Calculated properties

Compound & Case & Functional & Remark & E_max(proposed path) − E(gas-phase reactant) [eV] \\
\hline
dissociation of adsorbed Si3H8 into adsorbed SiH3SiH2 and SiH3 on the Si-terminated (112) surface of tetragonal MoSi2 carrying 14.5 F atoms per nm² & 1.24 nm² cell & r2SCAN+rVV10//rev-vdW-DF2 & the same calculation in rev-vdW-DF2 missed its lab check on clean surfaces' barriers; the layer has a lower arrangement that the search missed; the surface itself rearranges; counts from the reactant's rearranged layer; may include a further rebuilding of the surface; no saddle, and the path may rise further & 2.19 \\
the reaction Rh(C2H4)2(acac)* → Rh(C2H4)(acac)* + C2H4* on Rh(111) precovered with 10.2 Si per nm² & 1.57 nm² cell, acac: acetylacetonate & rev-vdW-DF2 & this method missed its lab check on clean surfaces' barriers; no saddle was found on the path; further bonds break past the saddle & -3.05 \\
reaction AlCl3* → AlCl2* + Cl* on Al-terminated γ-TiAl(110) precovered with 8.8 CH3 per nm² & 1.37 nm² cell & rev-vdW-DF2 & this method missed its lab check on clean surfaces' barriers; the layer has a lower arrangement that the search missed; the surface itself rearranges; counts from the reactant's rearranged layer; the search may have missed a lower arrangement of the layer; may include a further rebuilding of the surface; the layer is metastable; any barrier to entering the layer is left out; no saddle, and the path may rise further & -0.92 \\
reaction Cl2* → 2 Cl* on Si-terminated C49-TiSi2(021) (axes a < c < b) & - & r2SCAN+rVV10//rev-vdW-DF2 & the same calculation in rev-vdW-DF2 missed its lab check; no saddle, as the path falls straight to the products; a reactant or product has no intact minimum & -0.23 \\
transfer of one chlorine atom from Al(CH3)2Cl* to the surface, leaving Al(CH3)2*, on Al/Co-terminated CoAl(110) with Co preadsorbed at an areal density of 17.6 nm⁻² & 0.91 nm² cell & RPBE//rev-vdW-DF2 & may include the slab's own magnetism; no saddle, as the path falls straight to the products; a reactant or product has no intact minimum; further bonds break past the saddle & -0.41 \\
PtF6(ads) → PtF5(ads) + F(ads) on Si-terminated PtSi(011), axes b < a < c, at an Cl precoverage of 5.7 nm⁻² & 1.58 nm² cell & RPBE//rev-vdW-DF2 & the surface itself rearranges; the layer rearranges into a higher form than its reference, and a lower one may exist; any barrier to entering the layer is left out; no saddle, as the path falls straight to the products; further bonds break past the saddle & -2.52 \\
reaction AlH(CH3)2* → AlH(CH3)* + CH3* on Al-terminated RuAl(100) precovered with 3.1 (Cp) per nm² & 1.61 nm² cell & RPBE//rev-vdW-DF2 & any barrier to entering the layer is left out; no saddle, and the path may rise further & 0.84 \\